With harmonic transition-state theory on r2SCAN+rVV10//rev-vdW-DF2, we obtain for NH$_3$* + I* → NH$_2$* + HI* on Si-terminated CoSi$_2$(111) (remark: the same calculation in rev-vdW-DF2 missed its lab check on barriers) a log10 of the forward rate coefficient in s⁻¹ per surface site at 200 °C, for unit coverages of the reactants of -3.9, a log10 of the forward rate coefficient in s⁻¹ per surface site at 300 °C, for unit coverages of the reactants of -1.1, a log10 of the forward rate coefficient in s⁻¹ per surface site at 400 °C, for unit coverages of the reactants of 1.0 and a log10 of the reverse rate constant in s⁻¹ at 300 °C, per site at unit coverages of 9.2. Calculations on the reaction Mo(CO)6 → Mo(CO)5* + CO* at a full inhibitor layer of pyridine (bound by pyridine → C5H4N* + ½ H2; 4.6 per nm²), less one molecule per cell, on bare Mo(110) surface (simulation cell cross-section 1.54 nm²) with r2SCAN+rVV10 (remark: not checked against measurements; the top may be a constrained point on the way into the layer) yield a TS energy relative to separated reactants of -0.55 eV and a ΔE‡ shift of the TS level by the inhibitor (inhibited − uninhibited, best site on each) of 4.76 eV. Calculations on C replacing O in ZnO (zinc monoxide) (charge -1, spin 1/2, about C1 symmetry, nucleus: O with 4 Zn at 1.96 to 2.04 Å, 3.19 Å from the atom with the most spin) with PBEsol on HSE06 geometries yield an isotropic ¹⁷O HFCC of -23.2 MHz, an anisotropic ¹⁷O hyperfine coupling constant b (A∥ = a + 2b) of -6.82 MHz, an eQV_zz/h at the ¹⁷O nucleus of -0.21 MHz and an atomic spin population (Voronoi partitioning) of 0.044 electrons. Calculations on gaseous CF3CH2OCF2CHF2 (name: 1,1,2,2-tetrafluoroethyl 2,2,2-trifluoroethyl ether) with binary-encounter-Bethe (BEB) theory on Hartree-Fock orbitals with an ωB97M-V threshold (remark: not checked against measurements) yield a Maxwellian-averaged ionization rate coefficient at an electron temperature of 2 eV of 2.7e-17 m³/s, a Maxwellian-averaged ionization rate coefficient at an electron temperature of 3 eV of 4.3e-16 m³/s, a Maxwellian-averaged ionization rate coefficient at an electron temperature of 5 eV of 5.3e-15 m³/s and a Maxwellian-averaged ionization rate coefficient at an electron temperature of 10 eV of 4.8e-14 m³/s. Calculations on an H atom (of a hydroxyl; nearest O at 0.984 and 1.74 Å; its O has Zn at 1.99 Å (which has 5 O), Zn at 2.00 Å (4 O), In at 2.24 Å (7 O)) at interstitial H (charge -1; as a hydroxyl; nearest metals Ga at 2.4 Å, Zn at 2.5 Å, Zn at 2.6 Å, In at 2.7 Å and In at 2.8 Å) in a-InGaZnO$_4$ obtained at a quenching rate of 3 K ps⁻¹ with HSE06 on r2SCAN geometries (remark: such values missed their lab check, which had only other elements; a learned potential made the glass; metals trap two of the electrons, and in HSE06 such forms are almost never as stable as charge +1; includes a lasting rearrangement of the glass) yield a nuclear quadrupole coupling constant C_Q of ²H of 0.227 MHz and a η$_Q$ of 0.03. Calculations on an F atom (bonded to 3 Rh of the surface; one of 2 alike) of reacted NF3 (split into N (on Rh) and 3 × F (on Rh)) on bare Rh(111) (coverage 1.01 per nm²) with RPBE ΔSCF on r2SCAN+rVV10 geometries (remark: its lab check passed, but had no case like this; other products may be lower) yield a F 1s BE (vs. E$_F$, one-point calibration to experiment) of 682.67 eV. Calculations on a single Cu adatom at a B-type step on Cu(111) with Al in every other edge site with transition-state theory on RPBE with r2SCAN+rVV10's prefactor (remark: the same calculation in r2SCAN+rVV10 missed its lab check on barriers; the added element's arrangement is assumed; the prefactor is assumed, and may be tenfold off; only a scale, as the barrier is under 3 kT) yield a step-edge exchange rate per path for adatom descent at 400 °C of 1.7e+11 s⁻¹. With HSE06 ΔSCF, we obtain for an O atom (bonded to 2 Zr at 2.02 to 2.11 Å and 1 Hf at 2.13 Å; 3.2 Å from the defect's centre; 1.9 Å into the orthorhombic Hf0.5Zr0.5O2 from the interface) at an O vacancy (charge -2; 0.3 Å into the orthorhombic Hf0.5Zr0.5O2 from the interface) in a stack of orthorhombic-phase (100) Hf$_{0.5}$Zr$_{0.5}$O$_2$ on top of a-SiO$_2$ (remark: atoms' shifts narrowly missed their lab check; one small model of the interface; the alloy is an ordered stand-in) a core-level O 1s binding-energy shift (relative to the mean line inside the orthorhombic Hf0.5Zr0.5O2 without the defect) of -0.66 eV. With PBE0-D3(BJ)/SMD//B3LYP-D4, we obtain for Si(OH)(CH$_3$)$_2$(OSiH$_3$) + H$_3$PO$_4$ = Si(OH)(CH$_3$)$_2$(OP(O)(OH)$_2$) + SiH$_3$(OH) (aqueous, forward reaction) (pure water as a continuum only, non-dissociated solutes at 1 mol/L) (remark: checked against only a few measurements) a ΔG of reaction (25 °C) of 3.6 kJ/mol. With r2SCAN, we obtain for an O atom (bonded to 2 In and 1 Ga; 3.99 Å from the defect) at an O vacancy (charge 0; the missing O was bonded to 3 In and 1 Zn; nearest metals Zn at 1.6 Å, In at 1.9 Å, In at 2.5 Å, In at 2.9 Å and In at 3.1 Å) in amorphous In-Ga-Zn oxide (In:Ga:Zn = 3:1:2) (remark: such values missed their lab check; a learned potential made the glass; it may ionize in a larger cell) a ¹⁷O quadrupole coupling C_Q (eQV_zz/h) of 5.54 MHz and a η$_Q$ of 0.14. Calculations on a single gas-phase pair of neutral P and Te atoms (lowest potential curve found, separated-atom asymptote set to zero) with scalar-relativistic MP2 (remark: not checked against measurements) yield a pair potential V(r) at r = 0.45 Å of 1937.5 eV, a pair potential V(r) at r = 0.5 Å of 1446.7 eV, a pair potential V(r) at r = 0.6 Å of 862.4 eV, a pair potential V(r) at r = 0.7 Å of 521.4 eV, a pair potential V(r) at r = 0.8 Å of 319.3 eV and a pair potential V(r) at r = 0.9 Å of 203.1 eV. With B2GP-PLYP-D3(BJ)//ωB97X-D3(BJ), we obtain for I atom loss from gaseous IrO$_2$I$_2$ to form IrO$_2$I (remark: not checked against measurements; spin-contaminated) a bond dissociation energy D_0 of 0.28 eV. Calculations on SiH2(NEt2)2 adsorbed on α-cristobalite SiO2(101) with 4.9 Si-CH3 per nm² (undissociated, 0.61 molecules/nm²) with r2SCAN+rVV10 yield a deformation energy of the substrate of 0.03 eV, a molecular deformation energy on adsorption of 0.07 eV, an E$_{int}$ between the deformed adsorbate and surface of -0.66 eV and a change in nonlocal dispersion energy on adsorption of -0.51 eV. With a collision-limit estimate on ωB97M-V//PBE0-D3(BJ), we obtain for the gas-phase reaction TiI2 → TiI + I (remark: not checked against measurements; unsure, as CCSD(T) disagrees) an upper bound on log10(k∞/s⁻¹) at 200 °C of -20.8, an upper bound on log10(k∞/s⁻¹) at 300 °C of -14.3 and an upper bound on log10(k∞/s⁻¹) at 400 °C of -9.8. Calculations on CO on Ir(111) with 5.8 preadsorbed O atoms per nm² (cell cross-section 1.03 nm^2) with rev-vdW-DF2 yield a d$_{min}$(C–Ir), adsorbate C to surface Ir of 1.86 Å and a length of the C–O bond in the adsorbed state of 1.15 Å. With unimolecular rate theory on PBE0-D3(BJ), we obtain for gaseous Ru(PF3)5 (10 Pa partial pressure, N$_2$ buffer gas at 100 Pa) (remark: the same calculation in ωB97M-V missed its lab check on main-group rates) a log10 of an upper bound on the total one-step unimolecular decomposition rate in s⁻¹ at 100 °C of -6.5, a log10 of an upper bound on the total one-step unimolecular decomposition rate in s⁻¹ at 200 °C of -0.9, a log10 of an upper bound on the total one-step unimolecular decomposition rate in s⁻¹ at 300 °C of 2.7, a log10 of an upper bound on the total one-step unimolecular decomposition rate in s⁻¹ at 400 °C of 5.2 and a temperature at which the upper bound on the total single-step unimolecular decomposition rate constant reaches 0.01 s⁻¹ of 175 °C.